triclinic nickel(II) metavanadate | Meep, on r2SCAN+U with the gap of HSE06 | wire-grid extinction ratio at 193 nm 35.9 dB | wire-grid transmittance at 193 nm 26 %
Ge4SiO4TeSe5 [P-4, no. 81] | Meep, on r2SCAN with the gap of HSE06 | wire-grid extinction ratio at 193 nm 49.0 dB | wire-grid transmittance at 193 nm 27 %